First-principles data

formula; space group; system; functional; defect formation energy [eV]
Ca9Sn3O2; P-3m1; neutral Sn vacancy (site 2 of 2), 28-atom cell, from the pure elements; SevenNet-0+D3(BJ) (machine-learned potential); 3.15